r2SCAN meta-GGA predicts that a substitutional phosphorus impurity at the tellurium site in rhombohedral PtTe (#166) (1 in 26) has a density of states N(E) averaged over approximately E_F ± 0.4 eV of 0.418 states/eV per atom.

DFT (PBEsol) gives a neutral yttrium vacancy in tetragonal Cu2YCa2 (#127) (30-atom cell) a density of states N(E) averaged over approximately E_F ± 0.4 eV of 0.755 states/eV per atom.

HISS gives a substitutional palladium impurity at the rhodium site in cubic CuRh2Si (#225) (1 in 16) a density of states N(E) averaged over approximately E_F ± 0.4 eV of 0.218 states/eV per atom.

r2SCAN meta-GGA gives a substitutional lithium impurity at the copper site (4-fold site) in orthorhombic GaCu3Y2Ge4 (#21) (1 in 9) a density of states N(E) averaged over approximately E_F ± 0.4 eV of 0.196 states/eV per atom.

DFT (PBEsol) gives tetragonal Al2NiRu (#123) a density of states N(E) averaged over approximately E_F ± 0.4 eV of 0.280 states/eV per atom.

r²SCAN+SOC predicts that Zr substituting for Hf in Hf2InN (P63/mmc) (1 in 16) has a density of states N(E) averaged over approximately E_F ± 0.4 eV of 0.335 states/eV per atom.

DFT (PBEsol) predicts that a neutral Al-on-Ti antisite in Ti2NbRu6Al3 (P-3m1) (36-atom cell) has a density of states N(E) averaged over approximately E_F ± 0.4 eV of 0.662 states/eV per atom.

DFT (PBEsol) gives Sc3IrGa3 (C2/m) a density of states N(E) averaged over approximately E_F ± 0.4 eV of 0.708 states/eV per atom.

r²SCAN+rVV10 gives a substitutional zirconium impurity at the titanium site in hexagonal Co3Ti2Si (#194) (1 in 12) a density of states N(E) averaged over approximately E_F ± 0.4 eV of 0.940 states/eV per atom.

DFT-LDA gives a neutral aluminum vacancy (site 5 of 5) in monoclinic Al5Ga3N7As (#8) (32-atom cell) a density of states N(E) averaged over approximately E_F ± 0.4 eV of 0.220 states/eV per atom.

v2-sregTM gives Zn substituting for V in MgV2O4 (I41/amd) (1 in 8) a density of states N(E) averaged over approximately E_F ± 0.4 eV of 0.435 states/eV per atom, a spin polarization near the Fermi level of 7.52 %, a cell spin magnetic moment of 1.301 μ_B and a max. atomic spin moment m_s of 1.691 μ_B.

r2SCAN meta-GGA predicts that a neutral In vacancy in Sn2In3AuS8 (R3m) (28-atom cell) has a density of states N(E) averaged over approximately E_F ± 0.4 eV of 0.208 states/eV per atom.

rev-vdW-DF2 gives a neutral silicon vacancy (next to 4 Ge, 1 Mo, 1 Si and 4 W) in monoclinic MoW3Ge2Si6 (#6) (24-atom cell) a density of states N(E) averaged over approximately E_F ± 0.4 eV of 0.375 states/eV per atom.

GFN1-xTB (tight binding) gives GeSi3C (Cm) a density of states N(E) averaged over approximately E_F ± 0.4 eV of 0.117 states/eV per atom.

HISS predicts that a substitutional tellurium impurity at the arsenic site (site 1 of 2) in monoclinic Nb4AsP3 (#8) (1 in 4) (remark: doubtful: the average over energy may be far from the value at the Fermi level itself, and can even change the other way) has a density of states N(E) averaged over approximately E_F ± 0.4 eV of 0.218 states/eV per atom.

BLYP gives a substitutional tungsten impurity at the molybdenum site (next to 1 Mo and 7 Ta) in rhombohedral Mo3Ta4 (#160) (1 in 12) a density of states N(E) averaged over approximately E_F ± 0.4 eV of 0.801 states/eV per atom.

HSE06 hybrid DFT predicts that a substitutional nitrogen impurity at the oxygen site (next to 1 Ti) in tetragonal Ti2Sr3O6 (#139) (3.33% N) has a density of states N(E) averaged over approximately E_F ± 0.4 eV of 0.137 states/eV per atom.

r2SCAN meta-GGA predicts that a neutral palladium vacancy (4-fold site) in tetragonal AgPd3Ba2Sb4 (#115) (30-atom cell) has a density of states N(E) averaged over approximately E_F ± 0.4 eV of 0.435 states/eV per atom.

HISS predicts that a neutral silicon vacancy (next to 6 Ir and 3 Ti) in trigonal IrTiSi (#157) (27-atom cell) (remark: doubtful: the average over energy may be far from the value at the Fermi level itself, and can even change the other way) has a density of states N(E) averaged over approximately E_F ± 0.4 eV of 0.372 states/eV per atom.

OFR2 predicts that a neutral magnesium-on-yttrium antisite in D019 YMg3 (24-atom cell) has a density of states N(E) averaged over approximately E_F ± 0.4 eV of 0.708 states/eV per atom.

DFT (PBEsol) gives CaLa2Pd (Pnma) a density of states N(E) averaged over approximately E_F ± 0.4 eV of 1.111 states/eV per atom, a G_VRH of 13.57 GPa, a VRH Young's modulus of 36.18 GPa, a Poisson's ratio ν_H in the Hill approximation of 0.333, a longitudinal sound velocity v_l (polycrystalline) of 3.055 km/s and a polycrystalline transverse sound velocity of 1.529 km/s.

r2SCAN meta-GGA gives a substitutional hafnium impurity at the zirconium site in trigonal Ta2ZrSiC4 (#156) (1 in 4) a density of states N(E) averaged over approximately E_F ± 0.4 eV of 0.419 states/eV per atom.

r2SCAN meta-GGA gives a substitutional nickel impurity at the copper site (site 3 of 4) in rhombohedral AlCu4Ag2 (#160) (25% Ni) a density of states N(E) averaged over approximately E_F ± 0.4 eV of 0.448 states/eV per atom and a spin polarization near the Fermi level of -29.53 %.

r2SCAN meta-GGA predicts that tetragonal Ni2Nb2GeSi (#99) has a density of states N(E) averaged over approximately E_F ± 0.4 eV of 0.677 states/eV per atom.

DFT (PBEsol) predicts that orthorhombic NiCo4Fe3B4 (#38) has a density of states N(E) averaged over approximately E_F ± 0.4 eV of 0.933 states/eV per atom, a spin polarization near the Fermi level of -32.40 % and a max. atomic spin moment m_s of 1.887 μ_B.

r2SCAN meta-GGA gives a neutral niobium vacancy (next to 2 Nb and 6 Ru) in trigonal RuNb2 (#164) (54-atom cell) a density of states N(E) averaged over approximately E_F ± 0.4 eV of 0.560 states/eV per atom.

HSE06 hybrid DFT predicts that a substitutional boron impurity at the carbon site (next to 2 Ta, 1 W and 3 Zr) in triclinic WTa2Zr3C6 (#1) (1 in 18) (remark: doubtful: the cell isn't fully relaxed) has a density of states N(E) averaged over approximately E_F ± 0.4 eV of 0.244 states/eV per atom.

r2SCAN meta-GGA gives a substitutional zirconium impurity at the yttrium site (20-fold site) in rhombohedral Al7Ag2Y3 (#166) (8.33% Zr) a density of states N(E) averaged over approximately E_F ± 0.4 eV of 0.331 states/eV per atom.

r²SCAN+SOC gives S substituting for As in CdSnGePAs (P1) (1 in 7) a density of states N(E) averaged over approximately E_F ± 0.4 eV of 0.124 states/eV per atom.

vdW-DF2 predicts that the neutral nickel self-interstitial in rhombohedral AlNiPtLa (#160) (32-atom cell) has a density of states N(E) averaged over approximately E_F ± 0.4 eV of 0.594 states/eV per atom.

HSE03 gives a neutral cobalt vacancy in rhombohedral Al3Ni2CoRu2 (#160) (32-atom cell) a density of states N(E) averaged over approximately E_F ± 0.4 eV of 0.295 states/eV per atom, a spin polarization near the Fermi level of -24.70 %, a cell spin magnetic moment of 10.39 μ_B and a max. atomic spin moment m_s of 2.408 μ_B.

DFT-LDA gives a neutral O interstitial in TaAl2 (Pnma) (24-atom cell) a density of states N(E) averaged over approximately E_F ± 0.4 eV of 0.391 states/eV per atom.